Calculations on Ba2HfZrN4 (P4mm) with r2SCAN + spin-orbit coupling yield a r2SCAN band gap with spin-orbit coupling of 1.50 eV.
With r2SCAN+rVV10 shifted to the HSE06 gap, we obtain for C20H18N2O8 (#2) a real part of the refractive index at 589 nm with the electric field 64° off the a axis of 1.49, a real part of the refractive index at 589 nm with the electric field 26° off the a axis of 1.83 and an index of refraction at 589 nm for light polarized 29° from the c-axis of 2.27.
With r²SCAN, we obtain for NbMn4Pt15 (#123) a ΔHf of -0.57 eV atom⁻¹.
Calculations on LiScS2 (#166) with r²SCAN yield an electron occupation of the 3d subshell per scandium atom of 1.6, an electron occupation of the 3p subshell per sulfur atom of 5.0 and a centre of gravity of the occupied S 3p states with respect to the top of the valence band of -2.12 eV.